DFT results

hybrid DFT (HSE06) run on SbS2(001) surface in C2/m, outermost layer S, subsurface Sb, from the bulk band edges finished: electron affinity (EA) = 3.71 eV
DFT (r2SCAN) run on Ag3(NO3)2(N3) in Cmc2_1, (100) surface, outermost layer AgN3, subsurface O, from the bulk band edges finished: electron affinity (EA) = 3.37 eV
hybrid DFT (HSE06) run on CsSb2F7(100) surface in C2/c, outermost layer half a plane of F, subsurface SbF, from the bulk band edges finished: electron affinity (EA) = 2.33 eV
r2SCAN+rVV10 run on LaI3(001) surface in Cmcm, outermost layer I, subsurface LaI, from the bulk band edges finished: electron affinity (EA) = 4.25 eV
hybrid DFT (HSE06) run on Sr6HfO8 in Fm-3m, (100) surface, ending in O over Sr4O2, from the bulk band edges finished: electron affinity (EA) = -0.31 eV
hybrid DFT (HSE06) run on IOF3(011) surface in P2_12_12_1, outermost layer F, subsurface F and F, from the bulk band edges finished: electron affinity (EA) = 4.20 eV
r2SCAN+rVV10 run on ZnInAlTe3Se(001) surface in P1, outermost layer half a plane of In, subsurface 2 Te, from the bulk band edges finished: electron affinity (EA) = 3.51 eV
r2SCAN+rVV10 run on BaCu2SnSeS3 in P1, (010) surface, ending in half a plane of Ba over S, from the bulk band edges finished: electron affinity (EA) = 2.43 eV